Simulation summary

Task: estimate the r²SCAN result for B4 C4 Nb7 (Immm).
Answer: energy of formation -0.76 eV/atom

Task: estimate the r²SCAN+U result for jimboite (manganese orthoborate).
Answer: energy of formation -2.36 eV/atom

Task: estimate the r²SCAN result for a random alloy of LuₓBi₁₋ₓVO₄ (x = 0.625) (I4₁/amd).
Answer: energy of formation -2.82 eV/atom

Task: estimate the r²SCAN result for a random alloy of PdₓZn₁₋ₓCu (x = 0.5) (Pm-3m) (remark: The cell didn't keep the structure that is given, since its atoms lie 0.38 Å (rms) from their sites and it was strained by 12%, so its values are those of a distorted form).
Answer: energy of formation -0.19 eV/atom